DFT results

crystal & case & theory & remark & 0 K dissociation energy [eV] \\
\hline
gas-phase dissociation HfCp(NH2)⁺ → Hf(NH2)⁺ + Cp & - & ωB97M-V//ωB97X-D3(BJ) & not checked against measurements; spin-contaminated & 4.55 \\
unimolecular decomposition of the isolated Ni(CO)3(OH2) cation to Ni(CO)3 + H2O⁺ & - & ωB97M-V//ωB97X-D3(BJ) & not checked against measurements; the double hybrid and the other functionals disagree & 5.88 \\
gas-phase dissociation Ru(C6H6)(C4H6)⁺ → Ru(C6H6) + 1,3-C4H6⁺ & ligand: butadiene & ωB97M-V//ωB97X-D3(BJ) & not checked against measurements & 5.85 \\
gas-phase dissociation Zr(OEt)3⁻ → Zr(OEt)2 + OEt⁻ & - & ωB97M-V//ωB97X-D3(BJ) & not checked against measurements; a ground state's spin is unsure; spin-contaminated & 3.79 \\
dissociation of ZrBr3⁻ into ZrBr2 and Br⁻ in the gas phase & - & ωB97M-V//ωB97X-D3(BJ) & not checked against measurements; a ground state's spin is unsure & 2.80 \\
gas-phase dissociation SnH2Me⁺ → SnHMe + H⁺ & - & ωB97M-V//ωB97X-D3(BJ) & not checked against measurements & 8.39 \\
reaction IrS⁺(g) → Ir(g) + S⁺(g) & - & ωB97M-V//ωB97X-D3(BJ) & not checked against measurements; includes a large, rough spin-orbit shift & 5.67 \\
gas-phase dissociation Ir(Me-amd)(CO)2⁺ → Ir(Me-amd)(CO) + CO⁺ & Me-amd: N,N'-dimethylacetamidinato & ωB97M-V//ωB97X-D3(BJ) & not checked against measurements & 9.66 \\
gas-phase dissociation AlBr3(NHMe2)⁻ → AlBr2(NHMe2) + Br⁻ & - & ωB97M-V//ωB97X-D3(BJ) & not checked against measurements & 1.46 \\
gas-phase reaction GeOI2⁻ → GeI2⁻ + O & - & ωB97M-V//ωB97X-D3(BJ) & not checked against measurements & 4.27 \\
dissociation of WCl3⁻ into WCl2 and Cl⁻ in the gas phase & - & ωB97M-V//ωB97X-D3(BJ) & not checked against measurements; a ground state's spin is unsure & 2.72 \\
the gas-phase dissociation InMe3(PH3)⁻ (in loosely held pieces) → InMe3⁻ + PH3 & - & ωB97M-V//ωB97X-D3(BJ) & not checked against measurements & 0.12 \\